Task: estimate the PBEsol at r²SCAN's lattice result for the tin-nitrogen pair (Sn_Si–N_i) in diamond cubic elemental silicon (Cs geometry, charge q = -1).
Answer: mean bond length d_N–Si from the defect N to its 3 nearest Si atoms (64-atom host supercell, 1×1×1 k-mesh) 1.755 Å